Calculated properties

Within r2SCAN, the ReTa₂Si(001) surface (P4₂/nbc, #133) is found to have a surface formation energy of 2.61 J/m^2.
the Hg₂SiOF₆(211) surface (Fd3̄m, #227) was studied in r2SCAN, where its surface formation energy equals 0.46 J/m^2.
Within r2SCAN, the (201) surface of FeGeSi (Cmce) (no spin) is found to have a surface formation energy of 1.77 J/m^2.
Within r2SCAN, the CrCa₂H₆(111) surface (Fm3̄m, #225) is found to have a surface formation energy of 0.52 J/m^2.
Within r²SCAN+rVV10, the (110) surface of InSe (P42/m) is found to have a surface formation energy of 0.42 J/m^2.
Within r2SCAN, the (1-10) surface of MgReO3 (P-1) is found to have a surface formation energy of 1.44 J/m^2.
Within r2SCAN, the (010) surface of beta-B2O3 (Cmc21) is found to have a surface formation energy of 0.63 J/m^2. Measurements on B2O3 (phase not stated) find a mean surface energy of 0.096 J/m² (solid).
Within r2SCAN, the (110) surface of Ti3Mn3N (Fd-3m) is found to have a surface formation energy of 2.26 J/m^2.
Within r2SCAN, the double perovskite ScCa₂SbO₆(111̄) surface is found to have a surface formation energy of 1.42 J/m^2.
Within r2SCAN, the Ca₃As₂(112̄0) surface (R3̄c, #167) is found to have a surface formation energy of 0.77 J/m^2.
the Ag₃F₈(101̄) surface (P2₁/c, #14) was studied in r2SCAN, where its surface formation energy equals 0.31 J/m^2.
Within r2SCAN, the GaZnMn₄(112̄0) surface (P3m1, #156) is found to have a surface formation energy of 1.41 J/m^2.
the Mn₂YSi₂(103) surface (I4/mmm, #139) was studied in r2SCAN, where its surface formation energy equals 1.54 J/m^2.
the GaZnMn₂(112) surface (I4/mmm, #139) was studied in r2SCAN, where its surface formation energy equals 1.28 J/m^2.
the Be₂Mn₉Nb₆Zr₂(101̄0) surface (P6̄m2, #187) was studied in r2SCAN, where its surface formation energy equals 2.19 J/m^2.
Within r2SCAN, the Zr₂AgLiN₂S₂(001) surface (Pm, #6) is found to have a surface formation energy of 0.42 J/m^2.
the LaRb₂F₅(101) surface (Pnma, #62) was studied in r2SCAN, where its surface formation energy equals 0.29 J/m^2.
the ZnCr₂(202̄1) surface (P3̄m1, #164) was studied in r2SCAN, where its surface formation energy equals 1.58 J/m^2.
the VNa₇O₆(100) surface (P2₁3, #198) was studied in r2SCAN (remark: perhaps lowered by a distortion), where its surface formation energy equals 0.55 J/m^2.
the PdMgCa₄Si₂(321) surface (I4/mcm, #140) was studied in r2SCAN, where its surface formation energy equals 0.89 J/m^2.
the Cs₈CrO₅N₉F(001) surface (P1, #1) (no spin) was studied in r²SCAN+rVV10 (remark: perhaps lowered by a distortion), where its surface formation energy equals 0.23 J/m^2.
the C15 Co₂Y(100) surface was studied in r2SCAN, where its surface formation energy equals 1.55 J/m^2.
the SnPo(221) surface (Fm3̄m, #225) was studied in r²SCAN+rVV10, where its surface formation energy equals 0.43 J/m^2.
the SnZnLi₁₄(101) surface (P4/mmm, #123) was studied in r2SCAN, where its surface formation energy equals 0.55 J/m^2.
Within r²SCAN+rVV10, the Ti₆K₅Te₁₂(110) surface (Cm, #8) is found to have a surface formation energy of 0.40 J/m^2.
The (0001) surface of Pt3AlO2 (P-3m1) was studied in r2SCAN, where its surface formation energy equals 1.37 J/m^2.
the InCdMgCuSe₄(010) surface (Pc, #7) was studied in r²SCAN+rVV10, where its surface formation energy equals 0.43 J/m^2.
the Co₃CrSc₂(101̄2) surface (P6₃/mmc, #194) was studied in r²SCAN+rVV10, where its surface formation energy equals 2.11 J/m^2.
the Ni₅O₈(011̄2) surface (R3̄m, #166) was studied in r²SCAN+U (remark: may be polar), where its surface formation energy equals 1.28 J/m^2.
Within r2SCAN, the Mn₂MgLi₅N₃S(010) surface (Pc, #7) (remark: may be polar) is found to have a surface formation energy of 0.99 J/m^2.
the SnFe₂AgC₂O₄F₁₂(001) surface (C2/m, #12) was studied in r²SCAN+rVV10, where its surface formation energy equals 0.41 J/m^2.
Within r2SCAN, the Fe₈Si(32̄1̄2) surface (R3̄, #148) is found to have a surface formation energy of 2.59 J/m^2.